DFT results

gaseous Ir(MeCp)(cod), name: (1,5-cyclooctadiene)(methylcyclopentadienyl)iridium
functional: ωB97X-D3(BJ)
shortest Ir-C distance (center to ligand): 2.091 Å
longest Ir-C distance (center to ligand): 2.278 Å
MeCp-Ir-cod angle: 180 degrees

a-Si3N4 surface bearing 4.3 NH2 groups and 4.3 NH groups per nm², reaction Ru(tmm)(CO)3 → Ru(tmm)(CO)2* + CO (Ru(tmm)(CO)3 = tricarbonyl(trimethylenemethane)ruthenium) at a full inhibitor layer of benzenethiol (bound by PhSH + NH2* → C6H5S* + NH3; 3.4 per nm²), supercell area 1.16 nm², p_gas = 10 Pa
functional: transition-state theory on rev-vdW-DF2//r²SCAN+rVV10
remark: not checked against measurements; a higher saddle may lie on the way; from a constrained structure, not a true saddle; its edge-sharing tetrahedra may be unusually reactive; one patch of a glass that a learned potential made; the slab has a lower form; with estimated vibrations
Arrhenius activation energy of the reaction from the adsorbed state (250 °C): 3.08 eV
log10 of the rate constant of the reaction from the adsorbed state in s⁻¹ (250 °C): -16.3
log10 of the reverse rate constant in s⁻¹ (250 °C): 11.3
log10 of the reaction probability per collision (250 °C): -30.8

amorphous HfO2 with 6.7×10¹⁴ OH/cm², HfI4 adsorbed on a full inhibitor layer of butanethiol (bound by BuSH + OH* → C4H9S* + H2O; 3.3 per nm²), less one molecule per cell,, 1.19 nm² of surface per supercell
functional: rev-vdW-DF2//r²SCAN+rVV10
remark: not checked against measurements; one patch of a glass that a learned potential made
molecular adsorption energy (negative if bound): -1.32 eV

gas-phase dissociation HfCpMe3⁺ → HfCpMe2 + CH3⁺
functional: ωB97M-V//ωB97X-D3(BJ)
remark: not checked against measurements
dissociation energy at 0 K: 4.76 eV

InGaZnO4 quenched into the amorphous state at 270 K ps⁻¹, Ga atom (bonded to 4 O at 1.80 to 1.95 Å), quenched, defect-free, sample ID 4
functional: r²SCAN
remark: such values missed their lab check; a learned potential made the glass
quadrupole coupling C_Q of ⁷¹Ga: 26.7 MHz
field-gradient asymmetry η: 0.78

Ca-doped polar orthorhombic Hf0.5Zr0.5O2 (Pca2₁) with Ca on 3.12% of cation sites and charge-compensating vacancies on 1.56% of O sites, stress-free, Zr16Hf15CaO63 SQS supercell, one configuration
functional: r²SCAN+rVV10
volume per cation site: 33.68 Å³
mean polar displacement of the anions from their fluorite sites: 0.275 Å

the reaction iPr-dad* → CH3CH(CH2)NCHCHNCH(CH3)CH3* + H* on Ni-terminated δ-Ni2Si(100) (axes b < a < c), iPr-dad: 1,4-diisopropyl-1,4-diazabutadiene
functional: rev-vdW-DF2
C-H distance in the transition state (breaking bond): 1.66 Å
magnitude of the transition state's imaginary frequency (rigid slab): 637 cm-1
net Bader charge on the adsorbate in the transition state: -1.08 e
zero-point correction to the forward barrier: -0.13 eV

gas-phase dissociative electron attachment e⁻ + GeCl3(Me-amd) → GeCl3⁻ + Me-amd, Me-amd: N,N'-dimethylacetamidinato
functional: PBE0-D3(BJ)//ωB97X-D3(BJ)
remark: not checked against measurements
thermochemical threshold energy at 0 K: -0.52 eV

tetragonal SrAu3Ge [No. 129], r2SCAN-optimized geometry
functional: r²SCAN with spin–orbit coupling
product ρλ of resistivity and mean free path (constant mean free path, along a): 17.7 ×10⁻¹⁶ Ω m²
product ρλ of resistivity and mean free path (constant mean free path, along c): 12.8 ×10⁻¹⁶ Ω m²
product ρλ of resistivity and mean free path (constant mean free path, from the conductivity's mean over directions): 15.7 ×10⁻¹⁶ Ω m²

ferroelectric lithium tantalate, gallium atom occupying a lithium lattice site, atoms exchanged with reservoirs of the pure elements
functional: r²SCAN with HSE06 band edges
remark: not checked against measurements
formation energy with Fermi level in mid gap: 0.15 eV
most stable charge with Fermi level in mid gap: 2 e

dissociative electron attachment to gas-phase GaBr2I yielding Br⁻ and GaBrI
functional: ωB97M-V//ωB97X-D3(BJ)
remark: not checked against measurements
thermochemical threshold energy at 0 K: 0.13 eV

orthorhombic rhodium silicide [No. 62], randomly placed Si vacancies, 6% of Si sites, equivalent to 3.0 per 100 total lattice sites
functional: PBEsol
density: 8.09 g/cm³
volume change from the perfect crystal with as many sites (uncertain by 0.5 points or more): -1.8 %

Si32P4O74 supercell representing PSG with Si/P = 8, reaction Si-O + HCl → Si-Cl + H-O of one molecule with one Si-O bond, one bond selected for low E_product, r = 1.63 Å, θ(Si–O–Si) = 137°, nearest neighbors of attacked Si: 4 O, of leaving O: 2 Si
functional: transition-state theory on r²SCAN+rVV10
remark: not checked against measurements; the glass is a bond-switching model; rough, as the saddle's unstable mode wasn't resolved; the starting state may be no true minimum; no tunnelling or back reaction
log10 of the prefactor in s⁻¹ (including the zero-point term, 25 °C): 9.9
log10 of the rate constant in s⁻¹ (once the molecule is beside the bond, 400 °C): -9.4
log10 of the prefactor in s⁻¹ (including the zero-point term, 400 °C): 10.1
log10 of the rate constant in s⁻¹ (once the molecule is beside the bond, 900 °C): -1.1
log10 of the prefactor in s⁻¹ (including the zero-point term, 900 °C): 10.1

surface-bound SiBrI2 on silicon-terminated Mo3Si(110)
functional: rev-vdW-DF2
remark: this method missed its lab check
formation energy (against HBr(g), SiH4(g), HI(g) and H2(g)): -4.36 eV

N2H4* → 2 NH2* on Cp-precovered Ru(0001) (1.3 Cp/nm²), slab area 1.59 × 10⁻¹⁴ cm² per cell
functional: r²SCAN+rVV10//rev-vdW-DF2
remark: not checked against measurements
reaction energy (each species adsorbed separately): -2.00 eV

Y-doped polar orthorhombic (Pca2_1) HfO2 with Y on 6.25% of cation sites, compensating vacancies on 1.56% and uncompensated vacancies on 3.12% of the O sites, stress-free, one SQS (Hf30Y2O61), homogeneous switching, polar layers become spacers and spacers become polar
functional: LDA
remark: not checked against measurements; an electronic state is unsure
energy of the reversed state relative to the start, with the dopants left in place: 16.3 meV per formula unit

rock salt GaN with Ca on 12.5% of the cation sites and Ti on 12.5% of the cation sites, stress-free, one quasi-random Ga36Ca6Ti6N48 cell
functional: r²SCAN+rVV10
remark: this method missed its lab check
energy relative to the wurtzite phase: 504.9 meV per formula unit

amorphous Ga2O3, O atom (bonded to 3 Ga; 2.73 Å from the defect) at an O vacancy holding one H (charge -1; as H on metal; the missing O was bonded to 4 Ga; nearest metals Ga at 1.2 Å, Ga at 1.5 Å, Ga at 3.2 Å, Ga at 3.4 Å and Ga at 3.4 Å)
functional: HSE06 on r²SCAN geometries
remark: such values missed their lab check; a learned potential made the glass; metals trap two of the electrons, and in HSE06 such forms are almost never as stable as charge +1
quadrupole coupling C_Q of ¹⁷O: 7.04 MHz

ethanethiol adsorbed on clean InP(110), adsorbed as the whole molecule, 0.68 per square nanometre
functional: r²SCAN+rVV10
remark: this method missed its lab check
adsorption energy (negative if bound): -1.06 eV

the aqueous cleavage of the Ge-Si bond of Ge(OSiH3)(SiH3)2-SiH3 (a cluster model of SiGe under its native oxide) by water, 3 further explicit waters, in pure water, direct path with no adduct
functional: LC-ωPBE-D3(BJ)/SMD//B3LYP-D4
remark: this method missed its lab check; the change with temperature is unreliable; ωB97M-V's barriers for Ge and SiGe are far above those from measured etch rates
log10 of the Eyring rate per bond in s⁻¹ (80 °C, in pure water): -14.1
log10 of the Eyring rate per bond in s⁻¹ (160 °C, in pure water): -10.6

rhombohedral rhodium trifluoride [No. 167]
functional: RPBE//rev-vdW-DF2
remark: not checked against measurements
harmonic enthalpy of formation at 298 K (from solid Rh and F2 gas at 1 bar): -1.390 eV/atom

α-quartz silicon dioxide, defect pair of an aluminum atom occupying a silicon lattice site and an oxygen vacancy defect, charge -1, atom: O with 1 Si at 1.58 Å and 1 Al at 1.74 Å, 1.7 Å from the defect
functional: HSE06 ΔSCF on r²SCAN geometries
remark: such values missed their lab check
core-level O 1s binding-energy shift (relative to the perfect crystal): -2.44 eV

aluminum substituted on the hafnium site at the 180° domain wall on (010) in ferroelectric Pca2_1 Hf0.5Zr0.5O2, with the tetragonal pattern kept and the polar layers in register, cations ordered in planes that alternate along c, at +1% biaxial strain across the polar axis, charge -1, defect at (0, 0, 0) of the non-polar parent's cell, one defect per 53 Å² of wall
functional: LDA on r²SCAN+rVV10 geometries
remark: not checked against measurements; uncorrected for its images' field, which can attract the wall
size of its energy difference between the two domains: 0.001 eV

cubic iridium [No. 225], free-standing 1.78 nm thick (111) film, 8 layers of atoms, upper face decorated with ordered nitrogen adatoms at an areal density of 7.8 nm⁻²
functional: PBEsol on rescaled r²SCAN geometries
density of states at the Fermi level (per atom of the conductor): 1.02 states/(eV atom)

gas-phase dissociation SiMe2(NEt2)⁺ → SiMe(NEt2)⁺ + CH3
functional: ωB97M-V//ωB97X-D3(BJ)
remark: not checked against measurements
dissociation energy at 0 K: 4.19 eV

gas-phase dissociative electron attachment e⁻ + MoCp2Cl → MoCpCl⁻ + Cp
functional: ωB97M-V//ωB97X-D3(BJ)
remark: not checked against measurements
thermochemical threshold energy at 0 K: 2.70 eV

electron-induced dipolar dissociation of gaseous CoHCl2 into H⁻ and CoCl2⁺
functional: PBE0-D3(BJ)//ωB97X-D3(BJ)
remark: not checked against measurements
thermochemical threshold energy at 0 K: 10.95 eV

SiF2 adsorbed on Si-terminated tetragonal MoSi2(112)
functional: detailed balance with unit sticking on optB88-vdW//rev-vdW-DF2
remark: the same calculation in rev-vdW-DF2 missed its lab check on binding energies
log10 of the desorption rate constant in s⁻¹ (200 °C): -0.8
log10 of the desorption rate constant in s⁻¹ (300 °C): 2.3
log10 of the desorption rate constant in s⁻¹ (400 °C): 4.4

cubic zinc telluride [No. 216], titanium interstitial defect
functional: r²SCAN+rVV10 with HSE06 band edges
remark: a lower state may be missing; such peaks were too low in GaN
emission peak if radiative (electron capture at charge +2): 1.45 eV

gas-phase dissociative ionization e⁻ + SiH2(vinyl) → SiH2 + C2H3⁺ + 2 e⁻
functional: ωB97M-V//ωB97X-D3(BJ)
remark: not checked against measurements
thermochemical threshold energy at 0 K: 11.54 eV

single Cu adatom on θ-TaN(0001), with a full layer of NH in the places of the next N
functional: rev-vdW-DF2
remark: the same calculation in r2SCAN+rVV10 missed its lab check on metal adatoms; an idealized termination
adsorption energy from the free atom (negative if bound): -1.546 eV

substitutional P on the Al site at the NiAl(110)/Ru(0001) coincidence interface, one impurity atom per 0.93 nm², near-coincidence match of 8:15 surface cells, in-plane rotation 30°, misfit accommodated by straining the ruthenium -0.2% and -2.2%
functional: r²SCAN
remark: not checked against measurements; an idealized interface, with no sites tried inside the Ru; the conductor would break within itself first
free-surface segregation energy from a substitutional site in bulk NiAl (negative if bound) (solute on the NiAl fracture surface): -1.10 eV